- hydroxylated (-111) surface of monoclinic HfO₂ with 2.3 terminal and 2.3 bridging OH groups per nm², surface Hf atom (bonded to 6 O, and to Br of the adsorbate; 2.0 Å below the adsorbate-free surface's top heavy atom) beside reacted HBr (split into Br (on Hf) and H (on O)), at a coverage of 0.76/nm²: r2SCAN ΔSCF on r2SCAN+rVV10 geometries (remark: its lab check passed, but had no case like this; its calibration, in a metal, may not carry over; other products may be lower; less sure for a transition metal in a compound) Hf 4f7/2 XPS binding energy referred to the vacuum level of the surface before adsorption and calibrated to a single measured peak 21.48 eV